{"compound": "bare Ru(0001) vs. a-HfO2 (6.7 OH/nm²)", "system": "initial uptake of trichloro(cyclopentadienyl)hafnium after the inhibitor (dimethylamino)trimethylsilane (100 Pa; a full layer wherever it stays), precursor at 10 Pa", "method": "transition-state theory on r²SCAN+rVV10 (no better than guessing on published processes)", "remark": "this method missed its lab check on sticking probabilities; first steps on ideal surfaces, not a film's selectivity; one patch of a glass that a learned potential made; this approach missed its lab check on selectivity; uptake on HfO2 is rough; uptake on Ru(0001) is rough", "log10 of the Ru(0001)/HfO2 uptake rate ratio at 150 °C": -0.7, "log10 of the Ru(0001)/HfO2 uptake rate ratio at 250 °C": -1.0}